compound; space group; functional; bulk modulus B [GPa]
LaCu4Zn2; I4/mmm; r2SCAN+rVV10; 106
triclinic Na15Ba12RhAs16; P1, no. 1; r2SCAN+rVV10; 36
tetragonal Ge7WTe16; I-4, no. 82; r2SCAN+rVV10; 19
tetragonal Ag8In; I4/mmm, no. 139; r²SCAN; 99